First-principles data

At the DFT-r2SCAN level, HfTiNb2C2N2 (space group P3m1) (1 + 1 superlattice) shows a density of 8.811 g/cm³, a mean distance to the nearest neighbour of 2.203 Å, a lattice constant a of 3.073 Å, a lattice constant c of 10.70 Å, a mean distance from Ti to its 6 nearest neighbours of 2.192 Å and a mean distance from Hf to its 6 nearest neighbours of 2.255 Å.

At the DFT-PBEsol level, Mn6AgZnC2 (space group P4/mmm) shows a density of 7.636 g/cm³, a mean distance to the nearest neighbour of 2.081 Å, a lattice constant a of 3.852 Å, a lattice constant c of 7.725 Å and a mean distance from C to its 6 nearest neighbours of 1.929 Å.

At the DFT-r2SCAN level, TiMo2RuCN (space group Pmm2) (2 + 2 superlattice) shows a density of 8.537 g/cm³, a mean distance to the nearest neighbour of 2.064 Å, a lattice constant a of 4.233 Å, a lattice constant b of 4.245 Å, a lattice constant c of 7.941 Å and a mean distance from N to its 6 nearest neighbours of 2.111 Å.

At the DFT-r2SCAN level, MgAu3 (space group P6_3/mmc) shows a density of 14.76 g/cm³, a mean distance to the nearest neighbour of 2.872 Å, a lattice constant a of 5.785 Å, a lattice constant c of 4.775 Å and a mean distance from Mg to its 12 nearest neighbours of 2.899 Å.